DFT results

We ran rev-vdW-DF2 on the reaction CH3CH2NHCH3* → CH3CHNHCH3* + H* on Ru(0001) and found that its C–H distance in the transition state, breaking bond is 1.51 Å, its imaginary frequency of the transition state (magnitude, rigid slab) is 931 cm^-1, its Bader charge on the adsorbate in the transition state (net) is -0.03 e and its change in forward activation energy on including zero-point energy is -0.16 eV. When the HF-aided reaction of Si(OH)₃-NHSiH₃ (SiN cluster model) with liquid water to break the Si-N bond (associative pathway, 3 additional explicit waters, etchant concentration 1 mol/L) is calculated with r2SCAN-D4/SMD//B3LYP-D4 (remark: this method missed its lab check; ωB97M-V's Si-N barriers are far below those from measured etch rates), the Gibbs energy of activation at 25 °C taken as the largest increase from the reactants or any preceding minimum on or off the reaction path is 54.2 kJ/mol and the decadic logarithm of the Eyring–Polanyi rate per bond in s⁻¹ at 25 °C with etchant at 1 mol dm⁻³ is 3.3. We ran r2SCAN+rVV10 on SiH3(NMe2) adsorbed on chlorinated monoclinic HfO2(-111), with 2.3 terminal Cl and 6.9 bridging Cl per nm² (0.76 intact molecules per nm²) and found that its distortion energy of the surface on adsorption is 0.00 eV, its E(adsorbate in adsorbed geometry) − E(relaxed free adsorbate) is 0.01 eV, its ΔE_int of the deformed adsorbate and slab is -0.44 eV and its nonlocal correlation contribution to the adsorption energy (dispersion) is -0.30 eV. We ran transition-state theory on optB88-vdW//r2SCAN+rVV10 on the reaction O-H* + SiH3Me → O-SiH2Me* + H2 (SiH3Me = methylsilane) on methylated amorphous SiO₂ with 2.8 Si-CH₃/nm² and 1.4 OH/nm² (model of SiOCH) (1.45 nm² surface unit cell, gas-phase pressure of 10 Pa) (remark: not checked against measurements; one patch of a glass that a learned potential made; the slab may have a lower form) and found that its decadic logarithm of the rate constant for release of the gaseous product from the surface in s⁻¹ at 250 °C is 12.4. When wurtzite Al₀.₆₇Sc₀.₃₃N co-doped with Mg (2.08% of cation sites) and Ti (2.08% of cation sites) (zero pressure, one Al₃₀Sc₁₆TiMgN₄₈ SQS) is calculated with r2SCAN+rVV10, the mean Born effective charge of Ti, ⊥ c is 3.47 e, the mean transverse (Born) effective charge Z*T of Ti for displacement and polarization along c is 4.17 e, the mean Born effective charge of N, ⊥ c is -2.77 e and the mean transverse (Born) effective charge Z*T of N for displacement and polarization along c is -2.95 e. When an ordered monolayer of the carboxylic acid C13H26O2 (R-COOH → RCOO* + ½ H2, R = dodecyl) on bare Au(111) substrate (coverage 5.49 molecules nm⁻², 2 per surface cell) is calculated with optB88-vdW on rev-vdW-DF2 geometries (remark: this kind of calculation missed its lab check; such changes were mostly too negative; noisy by about 0.05 eV; without the herringbone reconstruction), the WF shift vs. uncoated substrate is -0.96 eV. When an Al-on-Y antisite defect in Al₃Y (space group P6₃/mmc) is calculated with RPBE + dilute-defect thermodynamics (remark: not checked against measurements), the effective defect formation energy E_f,eff from the local Arrhenius slope of concentration at 300 °C, stoichiometric compound is 1.44 eV, the apparent defect formation energy at 300 °C, 0.2 at.% excess Al is 0.00 eV and the apparent defect formation energy at 300 °C, 0.2 at.% excess Y is 4.03 eV. When gaseous tBuCOOH (name: pivalic acid) is calculated with B2GP-PLYP-D3(BJ)//ωB97X-D3(BJ), the vertical IE is 10.39 eV and the first adiabatic ionization energy is 9.95 eV. We ran r2SCAN+rVV10 on SiMe3F adsorbed on Si0.5Ge0.5(100)-(2×1), with one H on each dimer atom (0.82 intact molecules per nm²) (remark: not checked against measurements; one random arrangement of the alloy) and found that its adsorption energy, negative when adsorption is favourable is -0.34 eV. When Ti-N cleavage by aqueous OH⁻ etchant on surface-oxidized Ti nitride (surface cluster model Ti(OH)₃-NHTi(OH)₃) (3 more waters included explicitly, 1 mol dm⁻³ etchant, proceeds by hydrolysis) is calculated with r2SCAN-D4/SMD//B3LYP-D4 (remark: this method missed its lab check; the change with temperature is unreliable; the metal has fewer neighbors than in many solids, so may react far more easily than its film; the metal may hold too few waters; ωB97M-V's barriers on metals are below measured ones; forms with a further bridge, which can be much lower, were left out), the decadic logarithm of the Eyring–Polanyi rate per bond in s⁻¹ at 80 °C with etchant at 1 mol dm⁻³ is 12.2. When an O atom (neighbours Zn at 1.95 Å (which has 4 O), Zn at 1.98 Å (4 O), In at 2.08 Å (6 O), In at 2.08 Å (6 O)) in amorphous InZnO_x (In/Zn = 1/3) (quenched sample no. 3, free of defects, convolved with a 1 eV broadening function, energies calibrated on the observed peak of ZnO) is calculated with r2SCAN with a full core hole (remark: such values missed their lab check; a learned potential made the glass), the rising-edge energy at 0.25 Mb in the O K-edge absorption spectrum is 532.18 eV, the O K-edge XAS centroid (528–548 eV) is 538.78 eV and the energy of the absorption maximum in the single-peaked O K-edge spectrum is 537.9 eV. We ran r2SCAN on a defect pair of the C self-interstitial and an interstitial H atom in 4H-silicon carbide (space group P6₃mc) (4H polytype, charge -1, C1 symmetry, local vibrational mode: the 6th highest of 7 found about its light atoms, mostly of atoms other than the defect's H and C, in a phonon gap) (remark: further local modes may be missing) and found that its kinetic energy distribution (KED) fraction for one carbon atom in the vicinity of the defect is 0.37, its fraction of the mode's kinetic energy on a Si atom 1.84 Å from the defect's C atom is 0.14, its fraction of the mode's kinetic energy localized on the defect's C atom is 0.07, its fractional contribution to the mode kinetic energy from one C neighbor 1.46 Å from the defect's C is 0.06, its fraction of the mode's kinetic energy on a Si atom 1.73 Å from the defect's C atom is 0.04 and its kinetic energy distribution (KED) fraction for one silicon atom in the vicinity of the defect is 0.02. When gas-phase abstraction from HfCl₄ by atomic hydrogen to form HfCl₃ and HCl is calculated with transition-state theory with Eckart tunneling on PW6B95-D3(BJ)//ωB97X-D3(BJ) (remark: not checked against measurements; strong spin-orbit coupling is left out), the log10 k_HPL at 100 °C (k in cm³/molecule/s) is -19.8, the log10 k_HPL at 200 °C (k in cm³/molecule/s) is -17.6, the log10 k_HPL at 300 °C (k in cm³/molecule/s) is -16.2 and the log10 k_HPL at 400 °C (k in cm³/molecule/s) is -15.2. We ran r2SCAN on a vacancy in c-silicon (lowest-energy configuration for each charge state) (remark: the spin is unsure) and found that its algebraically smallest eigenvalue of Pij, the elastic dipole tensor, in the 0 charge state (positive if the crystal expands) is -18.7 eV, its intermediate eigenvalue of the elastic dipole tensor in charge state 0 (positive for lattice expansion) is -18.7 eV and its elastic dipole tensor, max. principal value (q = 0, > 0 for expansion) is 0.6 eV. We ran r2SCAN on orthorhombic antipolar ZrO₂ (space group No. 61, Pbca) containing calcium on 3.12% of its cation sites and charge-balancing oxygen vacancies on 1.56% of its O sites (epitaxially strained to the (111) plane of the polar phase at -2% biaxial strain, in its own lowest-energy orientation, single Zr₃₁CaO₆₃ SQS) (remark: not checked against measurements) and found that its relative energy (polar Pca2_1 film = 0) is -15.8 meV per formula unit. We ran PBEsol ΔSCF on r2SCAN+rVV10 geometries on a Ti atom (bonded to 4 Cl, and to 2 O of the surface) of intact adsorbed TiCl4 on Mo(110), with half a layer of O in threefold hollows (2×1) (coverage 0.89 per nm²) (remark: not checked against measurements; partly dissociated, with a bond stretched by over 18%; at best metastable, as a reacted form is lower; less sure for a transition metal in a compound) and found that its shift in Ti 2p3/2 core ionisation energy (binding energy plus adsorbate-free surface work function) relative to titanium attached to 4 Cl in TiCl₄ gas is -3.73 eV.